orthorhombic Al₂GaBAs₄ in Pmm2, orthorhombic by PBEsol+D4 -> computed band gap 0.62 eV
MgY3N in Pm-3m, +3% biaxial strain in the (001) plane, other dimensions held by r2SCAN meta-GGA -> computed band gap 0.00 eV
orthorhombic ScSbO₄ in Cmmm, orthorhombic by r²SCAN0 -> computed band gap 4.51 eV
Si in C2/m, +1% uniaxial strain along [100] by HSE06 hybrid DFT -> computed band gap 0.87 eV; vs experimental value: unstrained Si (crystalline, Fd-3m): band gap 1.1 eV
Sc4GaAlN6 in Amm2 by DSH -> computed band gap 1.92 eV
monoclinic CsKCd₂SPo₂ in Cm, monoclinic, +1.2% isotropic strain within the (001) plane by HSE06 hybrid DFT -> computed band gap 1.67 eV
triclinic Au₄Sn₂Se₃STe₂ in P1, triclinic by r²SCAN0 -> computed band gap 2.34 eV
trigonal InGaP₂ in P3m1, trigonal by mBEEF -> computed band gap 1.01 eV; vs experimental value: Ga0.5In0.5P (alloy, F-43m): band gap 1.9 eV (298 K, direct, random alloy (disordered Ga/In))
cubic TaNiGa in F-43m, cubic, +1% isotropic strain within the (001) plane by HSE06 hybrid DFT -> computed band gap 0.38 eV
MgCd5S2Te4 in P3m1, at 3 GPa by evGW0@PBEsol -> computed band gap 0.97 eV
monoclinic Rb₂PdCd₂Cl₈ in C2/m, monoclinic by HSE06 hybrid DFT -> computed band gap 3.43 eV
cubic PdPtSi in F-43m, cubic by revTPSS -> computed band gap 0.00 eV
orthorhombic BaCo₂Sb₂ in Fmmm, orthorhombic by HSE06 hybrid DFT -> computed band gap 0.00 eV
tetragonal Cs₂K₂OCl₂ in I4/mmm, tetragonal by SCAN -> computed band gap 1.61 eV
tetragonal HfPt₂Cu in I4/mmm, tetragonal by HISS -> computed band gap 0.00 eV
monoclinic SrCa₄O₅ in C2/m, monoclinic, -0.8% isotropic strain within the (001) plane by PBEsol+D3(BJ) -> computed band gap 3.40 eV